First-principles data

compound & symmetry & case & functional & remark & result & expt. \\
\hline
CaCd$_2$SbBr$_3$ & P4/mmm & - & r²SCAN & - & R at 589 nm 22.36 %; index of refraction n for 589 nm light 2.583; imaginary part of the refractive index at 589 nm 0.684; index of refraction n for 193 nm light 1.554; imaginary part of the refractive index at 193 nm 1.159 & - \\
RbKMoCl4Br2 & C2 & - & HSE & doubtful: the cell and its end members may not have kept one structure & K$_2$MoCl$_4$Br$_2$–Rb$_2$MoCl$_4$Br$_2$ mixing energy (C2/m endmembers as reference) 1.501 meV/atom & - \\
Y$_2$Cu$_3$Zn$_4$Al & P-4m2 & Ga incorporated on the Al sublattice (Ga$_{Al}$), sublattice concentration 1/4 & r2SCAN+SOC & doubtful: it includes the strain energy of another functional's geometry & energy of substitution -0.05 eV & - \\
UB12 & Fm-3m & (001) surface, 7.4 Å film & r²SCAN & - & work function 5.22 eV & UB12 (Fm-3m): work function 2.89 eV (extrapolated to 0 K from linear high-temperature dependence) \\
2H-NbSe$_2$ & - & neutral Se vacancy (V$_{Se}$), simulation box of 24 atoms & r2SCAN+D3(BJ) & - & average DOS within approximately ±0.4 eV of the Fermi level 0.507 states/eV per atom & - \\
Ta5Al3 & Cmmm & In substituting for Al (next to 4 Al and 8 Ta), 1 in 12 & GAM & - & average DOS within approximately ±0.4 eV of the Fermi level 0.578 states/eV per atom & - \\
NbV$_5$W$_4$(101) & P4/mmm & slab thickness = 12.0 Å & GGA-PBEsol & - & E$_{surf}$ 3.40 J/m^2 & - \\
Mg$_2$SiO$_4$ & Cmc2$_1$ & Ir incorporated on the Mg sublattice (Ir$_{Mg}$) (4-fold site), sublattice concentration 1/12 & r2SCAN+rVV10 & - & energy of substitution 7.55 eV & - \\
InGa3Al2As6 & Pm & neutral Al vacancy (site 1 of 2), 48-atom cell, from the pure elements & GGA-PBEsol & - & formation energy 3.60 eV & - \\
Rb$_2$NaIrCl$_6$(11-20) & P-3m1 & slab thickness = 14.0 Å & rVV10 & - & IP 5.34 eV & - \\
rock-salt ThN(001) & Fm-3m & slab thickness = 10.2 Å & HISS & - & average DOS within approximately ±0.2 eV of the Fermi level 0.354 states/eV per atom & - \\
Co$_2$AgAl$_4$ & R3m & - & GGA-PBEsol & - & average DOS within approximately ±0.4 eV of the Fermi level 0.672 states/eV per atom; spin polarization near the Fermi level -28.36 %; maximum spin magnetic moment on a single atom 0.926 μB & - \\
NbMn$_2$S$_6$ & C2/m & free-standing 2D crystal, 1 monolayer & r2SCAN+D3(BJ) & - & E$_{form}$ -0.91 eV atom⁻¹ & - \\
Sc$_2$Cu$_2$Bi(101) & P4/mbm & slab thickness = 10.0 Å & HSE & - & work function 3.26 eV & - \\
Mg$_{14}$ZnGa & P-6m2 & neutral Mg vacancy (V$_{Mg}$) (next to 1 Ga, 10 Mg and 1 Zn), 48-atom simulation cell, with respect to the elemental phases & PET-OMAD-S (machine-learned potential) & - & formation energy 0.72 eV & - \\
Cu$_2$Ge$_3$O$_8$ & C2/m & - & r²SCAN & not the ground state & maximum spin magnetic moment on a single atom 0.706 μB & - \\